Within PBE0@PBE, a freestanding sheet of ordered W₀.₅Mo₀.₅O₃ in Pm (2L) (remark: doubtful) is found to have an electron affinity of 6.24 eV.

A neutral vacancy on the W sublattice (VW) in WMoGeSi₃ in Amm2 (36-atom simulation cell) was studied in DFT (PBE), where its density of states N(E) averaged over approximately E_F ± 0.4 eV equals 0.148 states/eV per atom.

Within DFT (r2SCAN), MgSn₅O₆ in Pmm2 is found to have a calculated electronic band gap of 0.21 eV.

KRb3SeS4 in R3m was studied in HSE06@PBE, where its calculated electronic band gap equals 1.86 eV.

A (0 0 1) slab of potassium fluoride (KF) in Fm-3m (film 21.2 angstroms in thickness) was studied in DFT (PBE), where its VBM depth below vacuum equals 5.74 eV. Measurements on KF (Fm-3m) find an ionisation energy of 10.44 eV (photoelectric threshold).

Within PET-MAD-S 1.6 (machine-learned potential), a (1 1 0) slab of CsCl-type LaZn (film 8.0 angstroms in thickness) is found to have a γ_surf of 0.84 J/m2.

MoRuSi₂ in Pmm2 was studied in PET-OMat-S (machine-learned potential), where its ΔE_mix vs. P-6m2 RuSi and P-6m2 MoSi equals -31.83 meV per atom.

A (11-20) slab of InGaAsSb in R3m (film 4.4 angstroms in thickness) was studied in DFT (LDA) (remark: doubtful: it includes the strain energy of another functional's geometry), where its γ_surf equals 0.45 J/m2.